First-principles data

ScTaC₂ (R3̄m) | DFT-PBE | heat of formation: -0.76 eV/atom
SnSiO₄ (Cmmm) | GW (G₀W₀@PBEsol) | calculated minimum direct band gap: 4.276 eV
ZrWS₃Te (P3m1) | DFT (LDA) (remark: doubtful: it includes the strain energy of another functional's geometry) | heat of formation: -0.98 eV/atom
Ti₅C₂N₃ (R3̄m), (0001) in-plane biaxial strain of -1% | DFT (LDA) | average DOS within approximately ±0.2 eV of the Fermi level: 0.303 states/eV per atom | strain energy: 3.847 meV atom⁻¹ | average in-plane normal stress (+ tensile, − compressive): -6.769 GPa